Simulation summary

At the GGA-PBEsol level, As substituting for Te (site 3 of 3) in a sheet of Al2TeSe (11.1% As) shows a net spin moment of the cell of 1 μB and a largest spin moment on one atom of 0.169 μB.
At the GGA-PBEsol level, a neutral vacancy on the C sublattice (VC) in wurtzite SiC (48 atoms/cell) shows a net spin moment of the cell of 2 μB and a largest spin moment on one atom of 0.097 μB.
At the GGA-PBEsol level, a neutral vacancy on the Zr sublattice (VZr) (site 2 of 2) in Zr2GeSiO8 (I-4) (24 atoms/cell) shows a net spin moment of the cell of 4 μB and a largest spin moment on one atom of 0.466 μB.
According to GGA-PBEsol, a neutral vacancy on the As sublattice (VAs) (site 3 of 3) in InGaPAs (P1) (24 atoms/cell) (remark: doubtful) has a net spin moment of the cell of 0.186 μB and a largest spin moment on one atom of 0.029 μB.
According to PBE+D3(BJ), Hg replacing Ag (HgAg) in chalcopyrite AgAlTe2 (12.5% Hg-doped) (remark: doubtful: the moment doesn't fit the electron count, so bands are partly filled on this k-mesh) has a net spin moment of the cell of 0.501 μB and a largest spin moment on one atom of 0.114 μB.
According to LAK, the neutral N self-interstitial (N_{i}) in AlN ((0001)-oriented, in-plane biaxial strain of -0.5%, supercell size 36 atoms) has a net spin moment of the cell of 1 μB and a largest spin moment on one atom of 0.461 μB.
According to r²SCAN, Ga substituting for Sn in rhombohedral K2Sn2O3 (R-3m) (1 in 8) (remark: doubtful: the moment doesn't fit the electron count, so bands are partly filled on this k-mesh) has a net spin moment of the cell of 0.750 μB and a largest spin moment on one atom of 0.188 μB.
At the GGA-PBE level, As replacing Se (AsSe) in CaY2Te2Se2 (P2/m) (substituted fraction x = 1/8) shows a net spin moment of the cell of 1 μB and a largest spin moment on one atom of 0.631 μB.